First-principles data

compound; symmetry; system; theory; remark; result
MgGa4O7; C2/c; Mg vacancy, in the growth that favours it most; r2SCAN with HSE06 band edges; further charges may be stable; defect formation energy at mid-gap 4.50 eV
zinc-blende indium phosphide; F-43m; pair made of selenium substituting for phosphorus and silicon substituting for indium; r²SCAN; at or just beyond a band edge in HSE06; (+2/0) defect level above the top of the valence band 1.10 eV
monoclinic ordered PtTe0.5Se1.5; C2/m; -; r2SCAN+rVV10; -; "closest Pt–Se contact distance 2.52 Å; closest Pt–Te contact distance 2.62 Å"
ScSiTe3; P-31m; Te vacancy; r2SCAN+rVV10 with HSE06 band edges; -; "(+2/0) defect level above the top of the valence band 0.42 eV; (+2/0) defect level below the bottom of the conduction band 0.81 eV"
ZnxMg1−xGeAs2 (x = 0.875); I-42d; random solid solution; r²SCAN; -; "average Zn–As nearest-neighbor distance 2.46 Å; average Mg–As nearest-neighbor distance 2.56 Å"
rhombohedral calcium nitride; R-3c; (10-11) facet, Ca-terminated, with N, Ca and N beneath; r²SCAN; -; "occupied surface-state energy relative to the VBM 0.17 eV; offset of the empty surface band minimum below the bulk CBM 0.17 eV; directionally averaged tensile surface stress 0.7 N/m"
monoclinic TiMg3BaN4; Cm; aluminum substituting for magnesium, crystallographic site 2a located at 0.65, 0, 0.83; r2SCAN with HSE06 band edges; further charges may be stable; "(+1/0) defect level above the top of the valence band 3.02 eV; (+1/0) defect level below the bottom of the conduction band 0.31 eV"
tetragonal HfBa2Se2S2; I4/mmm; potassium substituting for barium; HSE; further charges may be stable; "(0/-1) defect level above the top of the valence band 0.03 eV; (0/-1) defect level below the bottom of the conduction band 1.37 eV"
C2H4CuN8O2; P-1; (100) surface, ending in H over 2 N; r2SCAN+rVV10; -; directionally averaged tensile surface stress 0.1 N/m
tetragonal InCuSiS4; I-4; antisite indium on the silicon sublattice; HSE; further charges may be stable; "(0/-1) defect level above the top of the valence band 0.55 eV; (0/-1) defect level below the bottom of the conduction band 2.17 eV"
B4 zinc oxide; -; pair made of sodium substituting for zinc and sulfur substituting for oxygen; HSE; "Na_Zn–S_O(+5) can rearrange into a lower defect; the host may rearrange around Na_Zn–S_O(+5); Na_Zn–S_O(+5) may not be converged"; "(+5/+3) defect level above the top of the valence band 0.61 eV; (+5/+3) defect level below the bottom of the conduction band 1.92 eV"
cubic AlRhLi2; F-43m; (111) facet, Li-terminated, with Al beneath and, on the other side, Li-terminated, with Rh beneath; r²SCAN; -; "average surface energy 0.94 J/m2; isotropic part of the mean tensile surface stress 1.3 N/m"
orthorhombic SnBaS3; Pnma; (011) facet, S-terminated, with Sn beneath; r2SCAN+rVV10; -; shift of the outer S atoms toward the vacuum, relative to the slab midplane 0.31 Å
monoclinic YSrF5; C2/c; fluorine interstitial, in the growth regime where the defect forms most readily; r2SCAN with HSE06 band edges; -; "E_f(q = +1, EF = E_VBM) 1.07 eV; E_f(q = 0, EF = E_VBM) 2.13 eV; E_f(q = -1, EF = E_VBM) 4.23 eV"
AmSb; Fm-3m; (110) surface, ending in AmSb over AmSb; r2SCAN+rVV10; -; work function φ 3.78 eV
tetragonal FeCa2O3Br; P4/nmm; -; r2SCAN+U+rVV10; -; "layer thickness z_max − z_min from atomic coordinates 12.04 Å; strain ε of the layer when freed from the bulk -0.2 %; center-to-center distance between adjacent layers in the bulk 14.70 Å; shortest interlayer contact 3.84 Å"